[r2SCAN meta-GGA] monoclinic Pd8GeSi7 (Cm) (remark: doubtful: it includes the strain energy of another functional's geometry): formation energy from the elements = -0.5 eV per atom
[MACE-MPA-0 (machine-learned potential)] HfGe3O8 (Immm): formation energy from the elements = -2.2 eV per atom
[DFT-LDA] rhombohedral Mn2SnTiO6 (R3) (remark: doubtful: it includes the strain energy of another functional's geometry): formation energy from the elements = -2.3 eV per atom
[DFT (PBEsol)] trigonal Cu2InScO4 (P-3m1): formation energy from the elements = -1.8 eV per atom
[MACE-MPA-0 (machine-learned potential)] rhombohedral HfZr2Nb2O10 (R-3m): formation energy from the elements = -3.1 eV per atom
[DFT (PBEsol)] trigonal Mg3Cd5O8 (P3m1): formation energy from the elements = -1.6 eV per atom
[DFT (PBEsol)] trigonal GaBAsSb (P3m1): formation energy from the elements = 0.2 eV per atom
[DFT (PBE)] hexagonal SbAgSn2Al2 (P-6m2): formation energy from the elements = 0.2 eV per atom
[PET-MAD-S 1.6 (machine-learned potential)] Hg2SeTe (P3m1): formation energy from the elements = -0.2 eV per atom
[r2SCAN meta-GGA] w-BN (P63mc) (remark: doubtful: it includes the strain energy of another functional's geometry): formation energy from the elements = -1.3 eV per atom [experiment: formation enthalpy = -262 kJ/mol (w-BN (wurtzitic), 298 K, derived from measured w-BN to h-BN transformation enthalpy, differential scanning calorimetry)]
[DFT-LDA] Au6AsPO8 (P23) (remark: doubtful: it includes the strain energy of another functional's geometry): formation energy from the elements = -0.5 eV per atom
[SCAN] rhombohedral AuCu4 (R-3m) (remark: doubtful: it includes the strain energy of another functional's geometry): formation energy from the elements = 0.0 eV per atom
[DFT (PBE)] La5ScO9 (P3m1): formation energy from the elements = -3.4 eV per atom
[DFT (PBE)] CuAu-ordered InGaP2 (P-4m2): formation energy from the elements = -0.3 eV per atom
[r2SCAN+rVV10] tetragonal tungsten diphosphide (WP2) (I4/mmm) (remark: doubtful: it includes the strain energy of another functional's geometry): formation energy from the elements = 0.1 eV per atom
[DFT-LDA] Ge4SSe2Te (Pm) (remark: doubtful: it includes the strain energy of another functional's geometry): formation energy from the elements = -0.2 eV per atom
[SevenNet-l3i5 (machine-learned potential)] rhombohedral Hf3Zr3AlGe (R-3): formation energy from the elements = -0.3 eV per atom
[DFT (PBEsol)] monoclinic CdMg2CuO4 (Pm): formation energy from the elements = -1.7 eV per atom
[DFT (PBE)] orthorhombic Ba2AlVO6 (Pmm2) (remark: doubtful: it includes the strain energy of another functional's geometry): formation energy from the elements = -2.8 eV per atom
[DFT (PBEsol)] rhombohedral In7P3Sb4 (R3m): formation energy from the elements = -0.1 eV per atom
[DFT (PBE)] HfSi3O8 (P3m1) (remark: doubtful: it includes the strain energy of another functional's geometry): formation energy from the elements = -2.9 eV per atom
[r2SCAN meta-GGA] orthorhombic Ba2SnTiO6 (Pmm2): formation energy from the elements = -3.0 eV per atom
[DFT (PBEsol)] rhombohedral Ag3Cu3Sn2 (R3m): formation energy from the elements = 0.1 eV per atom
[PBE+U] tetragonal Cd2MnO4 (I4_1/acd): formation energy from the elements = -1.5 eV per atom
[TPSS] orthorhombic BaSrHfTiO6 (Pmm2): formation energy from the elements = -3.3 eV per atom
[PBEsol+D3(BJ)] trigonal InGaN2 (P3m1): formation energy from the elements = -0.3 eV per atom
[AM05] monoclinic Bi4PO4Cl (C2/m) (remark: doubtful: it includes the strain energy of another functional's geometry): formation energy from the elements = -0.9 eV per atom
[PET-OMat-S (machine-learned potential)] trigonal Sn4SSeTe6 (P3m1) (remark: doubtful: it includes the strain energy of another functional's geometry): formation energy from the elements = 0.0 eV per atom
[r2SCAN meta-GGA] trigonal TaNb5CN5 (P3m1): formation energy from the elements = -1.0 eV per atom
[DFT (PBE)] TaWCN (R3m): formation energy from the elements = -0.3 eV per atom
[MACE-MPA-0 (machine-learned potential)] rhombohedral Be3ZnS2Te2 (R3m): formation energy from the elements = -0.6 eV per atom
[MACE-MPA-0 (machine-learned potential)] monoclinic CrFe4 (C2/m): formation energy from the elements = 0.0 eV per atom